First-principles data

SbS$_{2}$ (C2/m, no. 12)
functional: GW (G0W0@r2SCAN)
computed smallest direct gap: 1.998 eV

Sn$_{3}$Rh$_{5}$ (Cmmm, no. 65), -3.6% (001) biaxial strain
functional: WC
density of states within about 0.2 eV of the Fermi level: 0.646 states/eV per atom

Ni$_{3}$Ca$_{2}$ (P-3m1, no. 164)
functional: HSE06
energy of formation: 0.0 eV per atom

Al$_{7}$MgCaSr (P-4m2, no. 115), external pressure of 4 GPa
functional: r2SCAN
change in volume: -6.099 %

silver antimony sulfide (AgSbS$_{2}$) (Pma2, no. 28)
functional: r2SCAN+rVV10
reflectance at 589 nm: 54.03 %
extinction coefficient at 589 nm: 3.189
refractive index at 193 nm: 1.542
extinction coefficient at 193 nm: 1.896

Al$_{2}$NiRu$_{2}$ (I4mm, no. 107), +2.4% [001] uniaxial strain, lateral dimensions fixed
functional: PBEsol
density of states within about 0.2 eV of the Fermi level: 1.160 states/eV per atom
energy relative to the unstrained cell: 6.317 meV/atom
uniaxial stress, positive in tension: 6.463 GPa

Ag2Al2GeO6 (C2/m)
functional: RPA@r2SCAN
remark: doubtful: it includes the strain energy of another functional's geometry
energy of formation: -2.0 eV per atom

CdZnCsBO$_{3}$Cl$_{2}$ (R3, no. 146), external pressure of 0.5 GPa
functional: PBEsol0
computed smallest direct gap: 6.069 eV

ZrPd6Ga (Cmmm), Cmmm order
functional: PBEsol
remark: doubtful: it relaxed to a cell whose proportions differ from the given one's by over 8%
volume: 15 Å³ per atom

ordered Mg$_{0.5}$Hg$_{0.5}$S (Cm, no. 8), -1% (001) biaxial strain
functional: LDA
computed smallest direct gap: 1.204 eV

CoBa$_{2}$B$_{2}$O$_{6}$ (R-3m, no. 166)
functional: SevenNet-0 (machine-learned potential)
volume: 13 Å³ per atom

ZnAg$_{2}$GeS$_{4}$ (I-42m, no. 121)
functional: HSE06
computed band gap: 1.8 eV
observed: band gap = 2.5 eV (tetragonal)